Ni2AgCuIn2 in P-6m2 / DFT (LDA) / density of states within about 0.2 eV of the Fermi energy: 0.465 states/eV per atom
MgCdZnSe3 in Imm2 / DFT-r2SCAN / average volume per atom: 25.8 Å3/atom
Al6NP4As in P3m1, at 2 GPa / DFT-r2SCAN / threshold energy for strong absorption (10 per micrometer): 3.765 eV / reflectance at 589 nm: 24.82 % / 589 nm refractive index: 2.983 / imaginary refractive index (589 nm): 0.080 / 193 nm refractive index: 1.916 / imaginary refractive index (193 nm): 2.758
BaOsF6 in R-3 / SevenNet-l3i5 (machine-learned potential) / average volume per atom: 15.0 Å3/atom